compound, symmetry, system, theory, isotropic ¹⁷O hyperfine coupling a [MHz], axial ¹⁷O hyperfine coupling b (A∥ = a + 2b) [MHz], quadrupole coupling eQVzz/h of ¹⁷O [MHz], field-gradient asymmetry η, net spin on the atom (in its Voronoi cell) [electrons], net s spin on the atom (in its PAW sphere) [electrons]
monoclinic hafnium oxide, P21/c, "Hg_Hf defect, charge -1, spin 1/2, about C1 symmetry, nucleus: O with 3 Hf at 2.14 to 2.21 Å and 1 Hg at 2.21 Å, 4.36 Å from the atom with the most spin", DFT-HSE06, -28.1, -15.2, -3.09, 0.06, 0.089, 0.004